{"compound": "cubic Y2O3", "space_group": "Ia-3", "system": "Si on Y's site, charge 0, spin 1/2, on the Y site with 6 O at a mean 2.28 Å, about C1 symmetry", "method": "HSE06", "remark": "this charge is never the stable one", "net spin on all the O atoms [electrons]": 0.38, "net spin on all the Si atoms [electrons]": 0.01, "net spin on all the Y atoms [electrons]": 0.62}
{"compound": "amorphous phase of CaMgSi2O6", "system": "one Ar atom, at one cell's bottleneck, in a ring of 2 Mg, 4 Si and 6 O atoms, centred 1.27 Å from the nearest atom of the undisturbed glass, closest contact Ar to O 2.69 Å", "method": "r2SCAN+rVV10", "remark": "a learned potential made the glass; bonds of the glass change; the top is approximate, as no saddle converged", "length of the hop over the barrier [Å]": 4.6, "largest net move of an atom of the glass in the hop over the barrier [Å]": 0.8, "barrier of that single hop from its shallower side (at coarser settings) [eV]": 1.01, "barrier of that single hop from its deeper side (at coarser settings) [eV]": 1.92}